Calculated properties

bare ruthenium(0001), reaction Ru(acac)3 → Ru(acac)2* + acac* (Ru(acac)3 = tris(acetylacetonato)ruthenium) at a full inhibitor layer of bis(dimethylamino)dimethylsilane (bound by SiMe2(NMe2)2 → SiC6H17N2* + ½ H2; 1.9 per nm²), less one molecule per cell,, lateral cell area 1.57 nm², under 10 Pa of gas by transition-state theory on r²SCAN+rVV10 (remark: not checked against measurements; from a constrained structure, not a true saddle; the top may be a constrained point on the way into the layer; with estimated vibrations) → log10 of the prefactor of the reaction from the adsorbed state in s⁻¹ (250 °C) 8.6, log10 of the rate constant of the reaction from the adsorbed state in s⁻¹ (250 °C) -1.0
bare W(110), reaction Mo(NtBu)2(NMe2)2 → Mo(NtBu)2(NMe2)* + NMe2* (Mo(NtBu)2(NMe2)2 = bis(tert-butylimido)bis(dimethylamido)molybdenum) at a full inhibitor layer of aniline (bound by aniline → C6H6N* + ½ H2; 2.7 per nm²), less one molecule per cell,, 1.48 nm² cell, gas at 10 Pa by transition-state theory on r²SCAN+rVV10 (remark: not checked against measurements; an unconfirmed saddle; with estimated vibrations) → log10 of the prefactor of the reaction from the adsorbed state in s⁻¹ (250 °C) 9.3, log10 of the rate constant of the reaction from the adsorbed state in s⁻¹ (250 °C) 0.3
amorphous HfO2 with 6.7 OH per nm², reaction O-H* + HfCl4 → O-HfCl3* + HCl at a full inhibitor layer of benzotriazole (bound by benzotriazole + OH* → C6H4N3* + H2O; 4.2 per nm²), 1.19 nm² cell, gas at 10 Pa by transition-state theory on r²SCAN+rVV10 (remark: not checked against measurements; one patch of a glass that a learned potential made; with estimated vibrations) → log10 of the prefactor of the reaction from the adsorbed state in s⁻¹ (250 °C) 13.1
bare Cu(111), reaction [C4H7O2]* + Ru(EtCp)2 → EtCp* + [C4H7O2]Ru(EtCp)* (Ru(EtCp)2 = bis(ethylcyclopentadienyl)ruthenium) at a full inhibitor layer of butanoic acid (bound by nPrCOOH → C4H7O2* + ½ H2; 6.1 per nm²), 1.48 nm² cell, gas at 10 Pa by transition-state theory on r²SCAN+rVV10 (remark: not checked against measurements; a surface atom is drawn up, over an unknown barrier; from a constrained structure, not a true saddle; with estimated vibrations) → log10 of the prefactor of the reaction from the adsorbed state in s⁻¹ (250 °C) 13.9, log10 of the rate constant of the reaction from the adsorbed state in s⁻¹ (250 °C) -57.5
clean (100) surface of TiN, reaction [CH3O]* + Ru(chd)(CO)3 → [CH3O]Ru(chd)(CO)2* + CO (Ru(chd)(CO)3 = tricarbonyl(1,3-cyclohexadiene)ruthenium) at a full inhibitor layer of trimethoxy(propyl)silane (bound by Si(nPr)(OMe)3 → SiC5H13O2* + CH3O*; 1.7 per nm²), less one molecule per cell,, lateral cell area 1.78 nm², under 10 Pa of gas by transition-state theory on r²SCAN+rVV10 (remark: not checked against measurements; a spectator ligand has slipped on or left its metal; with estimated vibrations) → log10 of the prefactor of the reaction from the adsorbed state in s⁻¹ (250 °C) 13.1, log10 of the rate constant of the reaction from the adsorbed state in s⁻¹ (250 °C) -15.7
Mo native oxide, modeled as a-MoO<sub>3</sub> with 4.1 OH/nm², reaction Ru(tmm)(CO)3 → Ru(tmm)(CO)2* + CO (Ru(tmm)(CO)3 = tricarbonyl(trimethylenemethane)ruthenium) at a full inhibitor layer of butanethiol (bound by BuSH + OH* → C4H9S* + H2O; 4.1 per nm²), lateral cell area 1.46 nm², under 10 Pa of gas by transition-state theory on r²SCAN+rVV10 (remark: not checked against measurements; an unconfirmed saddle; one patch of a glass that a learned potential made; with estimated vibrations) → log10 of the prefactor of the reaction from the adsorbed state in s⁻¹ (250 °C) 14.0, log10 of the rate constant of the reaction from the adsorbed state in s⁻¹ (250 °C) -12.4
a-Al<sub>2</sub>O<sub>3</sub> (7.2 OH/nm²), reaction MoCl5 → MoCl4* + Cl* at a full inhibitor layer of benzoic acid (bound by PhCOOH + OH* → C7H5O2* + H2O; 4.5 per nm²), lateral cell area 1.11 nm², under 10 Pa of gas by transition-state theory on r²SCAN+rVV10 (remark: not checked against measurements; from a constrained structure, not a true saddle; one patch of a glass that a learned potential made; the slab has a lower form; with estimated vibrations) → log10 of the prefactor of the reaction from the adsorbed state in s⁻¹ (400 °C) 10.3, log10 of the rate constant of the reaction from the adsorbed state in s⁻¹ (400 °C) -24.0
bare Mo(110), reaction MoO2Cl2 → MoO2Cl2* (between the inhibitors) at a full inhibitor layer of 1-octanethiol (bound by OctSH → C8H17S* + ½ H2; 5.9 per nm²), 1.54 nm² cell, gas at 10 Pa by transition-state theory on r²SCAN+rVV10 (remark: not checked against measurements; from a constrained structure, not a true saddle; the inhibitors move aside, over an unknown barrier; the top may be a constrained point on the way into the layer; with estimated vibrations) → log10 of the prefactor of the reaction from the adsorbed state in s⁻¹ (400 °C) 12.2
amorphous SiO2 with 4.1 OH per nm², reaction [C2F3O2]* + HfCp(NMe2)3 → NMe2* + [C2F3O2]Hf(C5H5)(NMe2)2 (HfCp(NMe2)3 = (cyclopentadienyl)tris(dimethylamido)hafnium) at a full inhibitor layer of CF3COOH (bound by CF3COOH + OH* → C2O2F3* + H2O; 3.4 per nm²), less one molecule per cell,, 1.45 nm² cell, gas at 10 Pa by transition-state theory on r²SCAN+rVV10 (remark: not checked against measurements; one patch of a glass that a learned potential made; the slab has a lower form; with estimated vibrations) → log10 of the prefactor of the reaction from the adsorbed state in s⁻¹ (250 °C) 11.6, log10 of the rate constant of the reaction from the adsorbed state in s⁻¹ (250 °C) -3.0
wurtzite-type CoO(0001) surface with a bridging OH coverage of 5.7 nm⁻² (model of the native oxide of Co), reaction O-H* + HfCl4 → O-HfCl3* + HCl at a full inhibitor layer of (dimethylamino)trimethylsilane (bound by SiMe3(NMe2) + H* → SiC3H9* + C2H7N; 2.8 per nm²), lateral cell area 1.40 nm², under 10 Pa of gas by transition-state theory on r²SCAN+rVV10 (remark: not checked against measurements; from a constrained structure, not a true saddle; the inhibitors move aside, over an unknown barrier; the top may be a constrained point on the way into the layer; with estimated vibrations) → log10 of the prefactor of the reaction from the adsorbed state in s⁻¹ (250 °C) 10.4, log10 of the rate constant of the reaction from the adsorbed state in s⁻¹ (250 °C) -2.2
bare cubic TaN(100), distorted, reaction Hf(NMe2)4 → C8H23HfN4* + H* (by C-H scission, with the H going to the surface's N; Hf(NMe2)4 = tetrakis(dimethylamido)hafnium), 1.54 nm² cell, gas at 10 Pa by transition-state theory on r²SCAN+rVV10 (remark: this method missed its lab check on sticking probabilities; a structure isn't fully relaxed; includes a rearrangement of the surface; the ideal slab's distortion is peculiar to this cell; with estimated vibrations) → log10 of the prefactor of the reaction from the adsorbed state in s⁻¹ (250 °C) 11.3, log10 of the rate constant of the reaction from the adsorbed state in s⁻¹ (250 °C) -1.5
Si0.5Ge0.5(100), with OH on each dimer's Si and H on its Ge, on alternate sides of the row, reaction MoO2Cl2 → MoO2Cl* + Cl* (opening one of the surface's Si-Ge bonds), 1.22 nm² cell, gas at 10 Pa by transition-state theory on r²SCAN+rVV10 (remark: this method missed its lab check on sticking probabilities; a lower, reacted state exists; one random arrangement of the alloy; other bonds change too; with estimated vibrations) → log10 of the prefactor of the reaction from the adsorbed state in s⁻¹ (250 °C) 12.7, log10 of the rate constant of the reaction from the adsorbed state in s⁻¹ (250 °C) 5.8
bare cobalt(0001), reaction [C4H10O3P]* + Ru(tmm)(CO)3 → [C4H10O3P]Ru(tmm)(CO)2* + CO (Ru(tmm)(CO)3 = tricarbonyl(trimethylenemethane)ruthenium) at a full inhibitor layer of butylphosphonic acid (bound by BuPO3H2 → PC4H10O3* + ½ H2; 5.4 per nm²), less one molecule per cell,, lateral cell area 1.47 nm², under 10 Pa of gas by transition-state theory on r²SCAN+rVV10 (remark: not checked against measurements; an unconfirmed saddle; the top may be a constrained point on the way into the layer; with estimated vibrations) → log10 of the prefactor of the reaction from the adsorbed state in s⁻¹ (250 °C) 12.2, log10 of the rate constant of the reaction from the adsorbed state in s⁻¹ (250 °C) -17.8